DFT results

## rhombohedral nickel subsulfide
GGA-PBE results
total magnetic moment per atom: 0.00 μB/atom

## cubic hafnium selenite in Pa-3
r²SCAN results
total magnetic moment per atom: 0.00 μB/atom